First-principles data

When unstrained PbF2 (CaF2 type, Fm-3m) is measured, the band gap is 5.0 eV (approximate).
Q: What does GW (G0W0 from PBE) give for cubic PbF$_2$ [Fm$\bar{3}$m, no. 225] (biaxially strained by +1.2% in the (001) plane)?
A: The computed bandgap energy is 6.1 eV.

Task: estimate the r²SCAN+rVV10 result for TaV2CN2 [Amm2] (-2.4% biaxial strain in the (001) plane).
Answer: N(E) within ~0.2 eV of E$_F$ 0.559 states/eV per atom